Calculated properties

Within r²SCAN+rVV10, HfO2 with the monoclinic P21/c structure and 6.25% cationic substitution by C (zero stress, one Hf30C2O64 special quasirandom structure (SQS)) is found to have a mean atomic charge of C from Bader analysis of 2.39 e, a mean atomic charge of Hf from Bader analysis of 2.72 e and a mean atomic charge of O from Bader analysis of -1.35 e.